Within r2SCAN+rVV10, the reaction CH3O3S* → CH3O2S* + O* at a full inhibitor layer of methanesulfonic acid (bound by MeSO3H → CH3SO3* + ½ H2; 6.1 per nm²) on bare tungsten(110) (1.48 nm² cell) is found to have a Bader charge of the reacting W atom at the transition state of 0.34 e, a Bader charge of the reacting S atom at the transition state of 2.38 e and a Bader charge of the reacting O atom at the transition state of -0.92 e.